First-principles data

compound & space group & theory & result \\
\hline
Ca3Y4Te8 & C2/m, #12 & r2SCAN+rVV10 & atomic volume 32 A^3/atom \\
LaY4Pd5 & P4/mmm, #123 & r2SCAN meta-GGA & ε″ (interband, 0.5 eV) 56; ε″ (interband, 0.75 eV) 14; ε″ (interband, 1 eV) 7.7; ε″ (interband, 1.25 eV) 10; ε″ (interband, 1.5 eV) 15; ε″ (interband, 2 eV) 11 \\
BaGe & I41/amd, #141 & r2SCAN meta-GGA & average Bader volume of Ba 31.4 Å3; average Bader volume of Ge 35.8 Å3 \\
Zr2Zn2InAl & P-6m2, #187 & r2SCAN meta-GGA & L* 74; CIELAB a* (+ red, − green) 2; CIELAB b* 5; CIELAB chroma C* 5 \\
Pd7Ge2Bi & I4/mmm, #139 & r2SCAN meta-GGA & bulk modulus B_0 147 GPa \\
AuSn2 & I4/mcm, #140 & r2SCAN meta-GGA & average Bader volume of Au 23.9 Å3; average Bader volume of Sn 24.0 Å3 \\
NaAc2MnO6 & P21/c & r2SCAN+U & Mn 3d electron count per atom (filled states) 4.8; Mn 3d-band center vs. E_F (occupied states) -3.47 eV; Ac 6d electron count per atom (filled states) 1.1; Ac 6d-band center vs. E_F (occupied states) -2.24 eV; Ac 5f electron count per atom (filled states) 0.4; Ac 5f-band center vs. E_F (occupied states) -1.81 eV \\
RbLiV2O6 & C2/c, #15 & r2SCAN meta-GGA & mean net atomic charge of Rb from Bader analysis 0.89 e; mean net atomic charge of Li from Bader analysis 0.91 e; mean net atomic charge of V from Bader analysis 2.27 e; mean net atomic charge of O from Bader analysis -1.06 e \\